DFT results

C4H4Cl2 (space group P-1), at 3 GPa by rSCAN => electron band mass 0.94 mₑ